Computed values

a-SiO<sub>2</sub> (4.1 OH/nm²), reaction O-H* + InMe3 → O-InMe2* + CH4 (InMe3 = trimethylindium) at a full inhibitor layer of (dimethylamino)trimethylsilane (bound by SiMe3(NMe2) + H* → SiC3H9* + C2H7N; 2.8 per nm²), less one molecule per cell,, cell footprint 1.45 nm², gas pressure set to 10 Pa
functional: transition-state theory on r2SCAN+rVV10
remark: not checked against measurements; one patch of a glass that a learned potential made; the slab has a lower form; with estimated vibrations
log10 of the rate constant of desorption of the gaseous product in s⁻¹ (250 °C): 12.2
log10 of the reaction probability per collision (250 °C): -5.6

β-Si3N4(0001) with 6.0 OH and 6.0 NH per nm², carrying the product of Mo(CO)6 → Mo(CO)5* + CO, reaction Mo(CO)5* + H2 → Mo(CO)5(H2) (which leaves the surface), 1.50 nm² cell, gas at 10 Pa
functional: transition-state theory on ωB97M-V//r2SCAN+rVV10
remark: not checked against measurements; the slab has a lower form
log10 of the rate constant of desorption of the gaseous product in s⁻¹ (250 °C): 12.9